Calculated properties

formula  space group  system  method  remark  result
electron-induced heterolytic cleavage SiClI<sub>3</sub> → SiI<sub>3</sub>⁺ + Cl⁻ in the gas phase  -  -  ωB97M-V//ωB97X-D3(BJ)  not checked against measurements  thermodynamic energy threshold E<sub>thr</sub> at 0 K 7.99 eV
C  Fd-3m  Al<sub>C</sub>-H<sub>i</sub>, lowest-energy structure taken separately for each charge  r2SCAN meta-GGA  the pair may not be bound  lowest principal value of the force dipole tensor at defect charge q = -1, Fermi level at the top of the valence band (positive when it dilates the crystal) 30.9 eV; intermediate principal component of the defect elastic dipole in charge state -1, Fermi energy at the valence-band maximum, positive for a defect that expands the host 34.4 eV; elastic dipole tensor, max. principal value (q = -1, E<sub>F</sub> at VBM, > 0 for expansion) 63.7 eV
a single Co adatom on bare GaN(10-10)  -  -  r2SCAN+rVV10  this method missed its lab check on barriers; functionals disagree on its spin  second-lowest directional hopping barrier for surface diffusion 1.271 eV
amorphous gallium zinc oxide with an atomic Ga:Zn ratio of 5:1  -  O atom (of a hydroxyl; neighbours Ga at 1.86 Å (which has 4 O), Ga at 1.90 Å (5 O); H at 0.983 Å; 0.98 Å from the defect) at interstitial H (charge +1; as a hydroxyl; nearest metals Ga at 2.4 Å, Ga at 2.6 Å, Ga at 2.6 Å, Ga at 2.8 Å and Ga at 3.4 Å)  LAK ΔSCF on r2SCAN geometries  a learned potential made the glass; includes a lasting rearrangement of the glass; without the cell's charged background, about 0.2 eV higher per unit of positive charge  O 1s core-level shift (CLS) from the mean O binding energy in the pristine film 1.45 eV
surface step CH<sub>2</sub>CCHC(CH<sub>2</sub>)O* + O* → CH<sub>2</sub>C(O)CHCCH* + OH* on the (110) face of molybdenum  -  -  r2SCAN+rVV10//rev-vdW-DF2  not checked against measurements  ΔE<sub>rxn</sub> (species adsorbed separately) 0.30 eV
reaction AlH(N(CH3)2)* → Al(N(CH3)2)* + H* on Al-terminated RuAl(100)  -  -  rev-vdW-DF2  -  Al–H distance in the transition state, breaking bond 3.22 angstrom; magnitude of the imaginary frequency at the transition state in the rigid-slab approximation 59 cm-1; net QTAIM charge on the adsorbate in the transition state -1.26 e; E<sub>ZPE</sub>(TS) − E<sub>ZPE</sub>(IS) -0.06 eV
Co(CH<sub>3</sub>N(CH<sub>2</sub>)CH<sub>2</sub>CH<sub>2</sub>N(CH<sub>3</sub>)CH<sub>3</sub>) adsorbed on Si-terminated CoSi<sub>2</sub>(111)  -  -  r2SCAN+rVV10//rev-vdW-DF2  the same calculation in rev-vdW-DF2 missed its lab check  formation energy referenced to solid Co and gas-phase CH<sub>4</sub>, NH<sub>3</sub> and H<sub>2</sub> 4.88 eV
S-doped GaN (P63mc, 2.08% of N sites substituted, 9.2×10²⁰ cm⁻³)  -  periodically doped with neutral impurities, r2SCAN cell parameters from before doping, excluding SOC  r2SCAN meta-GGA  not checked against measurements  carrier group velocity at the Fermi surface divided by that of the pristine host band, corrected for the array's zone folding 0.99; Bloch spectral weight of the unfolded band at the Fermi level E<sub>F</sub> 97 %; S contribution to the band at the Fermi level 0.7 %; band weight on replaced host atom (undoped, at FS) 1.4 %
V_O defect in amorphous InGaZnO<sub>4</sub> with a low density of 5.53 g/cm³  -  N = 168 atoms, sample 1  r2SCAN + transition-state theory  a learned potential made the glass; not checked against measurements  log10 defect diffusivity (cm²/s), 100 °C, E<sub>F</sub> at conduction band minimum, trapping at q = 0 -20.4; log10 defect diffusivity (cm²/s), 200 °C, E<sub>F</sub> at conduction band minimum, trapping at q = 0 -16.5; log10 defect diffusivity (cm²/s), 300 °C, E<sub>F</sub> at conduction band minimum, trapping at q = 0 -14.0; log10 defect diffusivity (cm²/s), 400 °C, E<sub>F</sub> at conduction band minimum, trapping at q = 0 -12.2
gaseous Al(NEt2)3  -  name: tris(diethylamido)aluminium  ωB97X-D3(BJ)  -  Hirshfeld charge on Al 0.55 e; Hirshfeld charge on each diethylamido ligand -0.18 e
BN  F-43m  Ni on B's site, neutral, 3 unpaired electrons, 1e20 defects/cm³, 300 K, relaxation-time approximation  r2SCAN + T-matrix and Boltzmann transport  this method missed its lab check; leaves out scattering by the defect's spin or reorientation  frequency below which phonons carry 50% of the heat 11 THz; MFP at the 50% point of the phonon thermal conductivity accumulation function 99 nm
alpha-quartz SiO2  P3221  Al on Si's site, in its lowest form at each charge  HSE06 hybrid DFT  the supercell may bias an open shell's anisotropy; not checked against measurements  ΔE^f (q = 0, hydrostatic, ΔV/V<sub>0</sub> = -1.5%) 28 meV; ΔE^f (q = 0, hydrostatic, ΔV/V<sub>0</sub> = +1.5%) -28 meV; formation enthalpy change of the defect in charge state 0 with -2% equibiaxial strain in the (001) plane 75 meV; formation enthalpy change of the defect in charge state 0 with +2% equibiaxial strain in the (001) plane -76 meV; formation enthalpy change of the defect in charge state 0 with uniaxial loading along [100] to -1% strain, preferred orientation 8 meV; formation enthalpy change of the defect in charge state 0 with uniaxial loading along [100] to +1% strain, preferred orientation -24 meV
ZrO<sub>2</sub>(100) thin-film capacitor (tetragonal P42/nmc phase, W(110) electrodes, short-circuited)  -  8 cation planes thick, clamped to the polar phase's lattice, pseudocubic indices, fourfold axis in the plane along the polar phase's long axis, bcc W strained to fit the film, abrupt single-domain model  PBEsol on r2SCAN+rVV10 geometries  not checked against measurements  change in the capacitor's total energy on going from the polar film to this phase 44 meV per formula unit; part of the energy relative to the polar capacitor that comes from the two interfaces and the field 0.08 J/m²
a free-standing (112) film of 8 cation layers cut from tetragonal (P42/nmc) Hf0.5Zr0.5O2  -  indexed on a 3.6 × 3.6 × 5.2 Å cell, Hf and Zr in alternate planes, with 1 × (3 O replaced by 2 N) on each face per 37 Å² cell  PBEsol on r2SCAN+rVV10 geometries  not checked against measurements  ΔE<sub>bulk</sub> of the parent phase relative to the m-phase (P21/c) 106.6 meV per cation
Si(001)-(2×1):Cl at an in-plane strain of −3.0%  -  reaction Sn (second layer) + Si (top layer) → Sn (top layer) + Si (second layer) (direct exchange between the top two layers; the two bonded atoms swap places directly, with no adatom or vacancy to help), 2.22 nm² supercell  RPBE//r2SCAN+rVV10  not checked against measurements  ΔE‡ 2.22 eV; backward reaction barrier 2.39 eV; overall activation energy, largest rise from any state to a later one 2.22 eV
Ga-substituted polar orthorhombic ZrO<sub>2</sub> with Ga on 12.5% of cation sites and 3.12% of the O sites vacant to compensate it  -  unstressed, one Zr<sub>28</sub>Ga<sub>4</sub>O<sub>62</sub> SQS, uniform polarization inversion, polar → tetragonal → reversed polar  r2SCAN+rVV10  not checked against measurements; the polar phase is strongly distorted; the reversed state isn't stable  barrier for reaching the tetragonal structure 3.8 meV per formula unit
F at the Σ3 (112)[1-10] symmetric tilt grain boundary in fcc Cu  -  substituting for Cu 0.9 Å from the boundary plane, one solute atom per 0.63 nm²  r2SCAN meta-GGA  this method missed its lab check  segregation energy relative to a substitutional site in bulk Cu (negative = favorable segregation) -0.39 eV
amorphous In-Ga-Zn oxide (In:Ga:Zn = 2:2:1)  -  H atom (of a hydroxyl; nearest O at 1.004 and 1.62 Å; its O has Ga at 1.92 Å (which has 5 O), In at 2.29 Å (6 O), In at 2.43 Å (5 O)) at interstitial H (charge -1; as a hydroxyl; nearest metals Ga at 2.4 Å, Zn at 2.6 Å, Zn at 2.6 Å, In at 2.8 Å and Ga at 2.9 Å)  HSE06 on r2SCAN geometries  such values missed their lab check, which had only other elements; a learned potential made the glass; it may ionize in a larger cell; metals trap two of the electrons, and in HSE06 such forms are almost never as stable as charge +1  ²H NMR quadrupolar coupling parameter C_Q 0.188 MHz; η (EFG) 0.03
gas-phase dissociation RuCpH(CO)2⁺ → RuH(CO)2 + Cp⁺  -  -  ωB97M-V//ωB97X-D3(BJ)  not checked against measurements  dissociation energy (T = 0 K) 5.11 eV
monoclinic HfO<sub>2</sub>  -  Ca<sub>Hf</sub>-H<sub>i</sub>, charge -1, C1 symmetry, local vibrational mode: the highest of 3, mainly a stretch of O-H  RPBE at r2SCAN's lattice  rough, as the stretch pulls hard on its neighbours  vibrational frequency in the harmonic approximation 2950 cm-1
sublimation Zr2(NMe2)8(s) → Zr2(NMe2)8(g)  -  molecular crystal, space group C2/c, Z = 2 in the primitive cell, hypothetical structure based on the Hf analogue  r2SCAN-D4//rev-vdW-DF2  the same calculation in rev-vdW-DF2 missed its lab check on differences between like compounds  E<sub>sub</sub> (no ZPE or thermal corrections) 128.4 kJ mol⁻¹; sublimation enthalpy ΔH<sub>sub</sub> at 298 K 125.4 kJ mol⁻¹; van der Waals (D4) contribution to the static-lattice sublimation energy 87.3 kJ mol⁻¹
short-circuited TiN(111)/Al<sub>0.67</sub>Sc<sub>0.33</sub>N(0001)/TiN(111) capacitor with a wurtzite film and Ti-terminated electrodes  -  8 cation planes thick, ordered alloy with zigzag chains of the rarer cation, at +2% biaxial strain, rock-salt TiN strained to fit the film, abrupt single-domain model, at the interface that the polarization points toward  r2SCAN+rVV10  not checked against measurements  interlayer spacing between the last cation layer of the film and the first electrode layer 2.57 angstrom; electrode rumpling (first atomic layer) 0.23 angstrom; area-normalized Bader charge of the adjacent half-electrode 0.43 e/nm²; mean N Bader charge (outermost N sites of the film) -2.24 e; furthest extent of the film's nitrogen beyond its last cation layer towards the electrode -0.47 angstrom
rutile-type TiO<sub>2</sub>–SiO<sub>2</sub> superlattice with (110) interfaces  -  2 and 2 cation planes in turn, stress-free, space group Pma2, the ideal rutile cell's axes a ≤ b  DFT-LDA  not checked against measurements; its symmetry isn't settled  a-axis length 4.387 angstrom; b-axis lattice constant 4.387 angstrom; c 2.791 angstrom; V/Z 26.86 Å^3; maximum deviation of the cell angles from 90° 0.3 °
MgO  -  Se<sub>O</sub>, uncharged  r2SCAN meta-GGA  -  d(Se–Mg) for the 6 closest Mg atoms 2.32 angstrom; stretching force constant between selenium and each of its 6 nearest magnesium atoms 9.8 eV/Å²
Al-substituted polar orthorhombic HfO<sub>2</sub> with Al on 6.25% of cation sites and 1.56% of the O sites vacant to compensate it  -  epitaxially strained to the (001) plane of the polar phase at -3% biaxial strain, in its own lowest-energy orientation, single Hf<sub>30</sub>Al<sub>2</sub>O<sub>63</sub> SQS  HSE06 on r2SCAN+rVV10 geometries  not checked against measurements  calculated electronic band gap (counting any defect levels) 5.36 eV
the gas-phase dissociative ionization e⁻ + MoHCl → MoCl + H⁺ + 2 e⁻  -  -  B2GP-PLYP-D3(BJ)//ωB97X-D3(BJ)  not checked against measurements  thermodynamic energy threshold E<sub>thr</sub> at 0 K 15.98 eV
Al<sub>3</sub>Ti  I4/mmm  Ni<sub>Al</sub>, most stable of the symmetry-inequivalent sites, chemical-potential limits from the pure elements or the onset of spontaneous vacancies, other compounds neglected  PBEsol on r2SCAN geometries  not checked against measurements  E<sub>sol</sub>(Ni), Ti-rich, μ_Ni = E<sub>bulk</sub>(Ni) -0.07 eV; E<sub>sol</sub>(Ni), Al-rich, μ_Ni = E<sub>bulk</sub>(Ni) 0.47 eV
a-In–Ga–Zn–O with cation ratio In:Ga:Zn = 10:1:1  -  In atom (bonded to 6 O; 3.90 Å from the defect) at an O vacancy holding one H (charge +1; as H on metal; the missing O was bonded to 4 In; nearest metals In at 2.1 Å, In at 2.2 Å, In at 2.3 Å, In at 2.6 Å and In at 3.5 Å)  r2SCAN meta-GGA  not checked against measurements; a learned potential made the glass; without the cell's charged background, about 0.2 eV higher per unit of positive charge; with the core hole its sign may differ  initial-state In 1s core-level binding energy shift relative to the In average in the defect-free film 0.02 eV; In 1s binding energy shift in the initial-state approximation, relative to the same atom without the defect -0.02 eV
amorphous gallium zinc oxide with an atomic Ga:Zn ratio of 2:1  -  O atom (bonded to 3 Ga; 2.93 Å from the defect) at an O vacancy (charge 0; the missing O was bonded to 2 Ga and 2 Zn; nearest metals Ga at 1.4 Å, Ga at 1.6 Å, Zn at 2.1 Å, Zn at 2.6 Å and Ga at 3.4 Å)  r2SCAN meta-GGA  not checked against measurements; a learned potential made the glass; with the core hole its sign may differ  initial-state O 1s core-level binding energy shift relative to the O average in the defect-free film 0.25 eV; O 1s binding energy shift in the initial-state approximation, relative to the same atom without the defect -0.17 eV
Pb-substituted polar orthorhombic ZrO<sub>2</sub> with Pb on 3.12% of cation sites and 1.56% of the O sites vacant to compensate it  -  mechanically free, single Zr<sub>31</sub>PbO<sub>63</sub> SQS, monodomain, long axis as 1, polarization as 3, sign of P taken from the fluorite reference  HSE06 hybrid DFT  not checked against measurements  piezoelectric stress constant e33 -1.27 C/m2; piezoelectric stress constant e31 -1.99 C/m2; piezoelectric stress constant e32 -1.89 C/m2; piezoelectric stress constant e15 -0.33 C/m2; piezoelectric stress constant e24 0.62 C/m2
otherwise clean Ge(001)-2×1 with one Sb atom at the other end of the first atom's dimer  -  reaction H* + H* → H2(g) (recombinative desorption) at neighbouring atoms of two dimers in one row (Ge-H and Ge-H), 2.56 nm² supercell  HSE06-D3(BJ)//r2SCAN+rVV10  not checked against measurements  reaction energy with products at infinite separation 1.29 eV; E<sub>rxn</sub>, adsorbed final state, no desorption 1.20 eV; desorption energy of the gaseous product 0.09 eV
monoclinic ZrO2  P21/c  Te on O's site, on the O site with 3 Zr neighbours at a mean 2.09 Å, net spin 1 μB at charge +1 and 0 μB at charge 0  HISS  it has rearranged away from the named sites; one charge is never the lowest (negative U); the host also self-traps holes; such values missed their lab check  vertical optical emission energy, defect to valence band, charge 0 before capture 2.13 eV; vertical optical transition energy for hole ionization at q = +1 4.36 eV